Simulation summary

| crystal | case | method | remark | result |
|---|---|---|---|---|
| α-cristobalite SiO2(101) with single silanols (one OH per surface Si) at 4.9 per nm² | reaction O-Mn(C5H5)* + NH3 → O-Mn(NH2)* + CpH (co-reactant's ligand exchange; following O-H* + MnCp2 → O-Mn(C5H5)* + CpH; the grafted Mn is bonded to one O and one OH of the surface), 1.63 nm² cell | RPBE//r2SCAN+rVV10 | r2SCAN+rVV10 missed its lab check on barriers; the reference surface isn't in its lowest form | Ea (relative to the adsorbed state) 1.09 eV; apparent activation energy (TS relative to the separated reactants) 0.71 eV; energy barrier of the reverse surface reaction, from adsorbed products 0.50 eV; max(Ej − Ei) over all states i and later states j of the reaction path, including the desorbed state 1.09 eV |
| Si(100)-(2×1) with mixed OH/H termination, one OH and one H on every dimer, all OH on a common side of the row | etch step (*Si)2(*SiH)Si(OH) + HBr(g) → (*Si)2(*SiH)SiBr + H2O(g) (HBr replacing OH), 1.18 nm² cell | rev-vdW-DF2//r2SCAN+rVV10 | r2SCAN+rVV10 missed its lab check on barriers; a higher saddle may lie on the way; the saddle covers only a later part of the step; the surface is metastable, as it has a lower form | activation energy Ea, referenced to the adsorbed state 0.43 eV |